{"formula": "amorphous PbO–Ga2O3–TeO2 (57.5 mol% PbO, 25 mol% Ga2O3, 17.5 mol% TeO2)", "xc": "r2SCAN+rVV10", "remark": "a learned potential made the glass", "Cahill-Pohl lower limit to the thermal conductivity at 300 K [W/(m K)]": 0.48, "high-temperature limit of the Cahill-Pohl minimum thermal conductivity [W/(m K)]": 0.49, "longitudinal acoustic (LA) sound velocity vLA [km s⁻¹]": 2.80, "transverse sound speed cT [km s⁻¹]": 1.52}